Computed values

| Crystal | Symmetry | System | Theory | Remark | Result |
|---|---|---|---|---|---|
| beta-Si3N4 | P63/m | Fe on Si's site, charge 0, spin 2, about Cs symmetry, nucleus: N with 2 Si at 1.73 to 1.74 Å and 1 Fe at 1.81 Å, 1.81 Å from the atom with the most spin | HSE06 hybrid DFT | the ground state is unsure; the sign means little, as η is near 1 | quadrupole coupling eQVzz/h of ¹⁴N 3.12 MHz; field-gradient asymmetry η 0.99 |
| wurtzite aluminium nitride | - | Al on the N site, charge +1, spin 3/2, about C3v symmetry, nucleus: N with 4 Al at 1.86 to 1.91 Å, 3.19 Å from the atom with the most spin, mean of 6 alike | DD-PBE0 on HSE06 geometries | the sign means little, as η is near 1 | quadrupole coupling eQVzz/h of ¹⁴N -0.34 MHz |
| low quartz (silicon(IV) oxide) | - | complex of a N substitutional on O and F at an interstitial site, charge +1, spin 1/2, about C1 symmetry, nucleus: N with 1 F at 1.33 Å and 2 Si at 1.84 to 1.85 Å, part of the defect and with the most spin | DD-PBE0 on HSE06 geometries | the sign means little, as η is near 1 | quadrupole coupling eQVzz/h of ¹⁴N 6.02 MHz |
| Si2N2O | Cmc21 | Al on Si's site next to interstitial H, charge +1, spin 1/2, about C1 symmetry, nucleus: N with 2 Si at 1.77 Å and 1 Al at 1.88 Å, with the most spin | r2SCAN on HSE06 geometries | - | quadrupole coupling eQVzz/h of ¹⁴N 3.18 MHz; net spin on the atom (in its Voronoi cell) 0.590 electrons |
| c-boron nitride | - | complex of the B vacancy and the N vacancy, charge +1, spin 1/2, about Cs symmetry, nucleus: N with 4 B at 1.56 to 1.58 Å, 2.44 Å from the atom with the most spin, mean of 2 alike | r2SCAN on HSE06 geometries | - | quadrupole coupling eQVzz/h of ¹⁴N 0.24 MHz; net spin on the atom (in its Voronoi cell) 0.039 electrons |
| wurtzite GaN | P63mc | Mg on Ga's site next to a vacancy of N, charge +1, spin 1/2, about Cs symmetry, nucleus: N with 4 Ga at 1.90 to 1.97 Å, 1.9 Å from the atom with the most spin, mean of 2 alike | r2SCAN on HSE06 geometries | this charge is never the stable one | quadrupole coupling eQVzz/h of ¹⁴N 0.73 MHz; net spin on the atom (in its Voronoi cell) 0.032 electrons |
| wurtzite ZnO | P63mc | N on O's site next to a vacancy of Zn, charge -2, spin 1/2, about Cs symmetry, nucleus: N with 3 Zn at 1.90 to 1.91 Å, part of the defect and with the most spin | r2SCAN on HSE06 geometries | - | quadrupole coupling eQVzz/h of ¹⁴N 4.69 MHz; net spin on the atom (in its Voronoi cell) 0.880 electrons |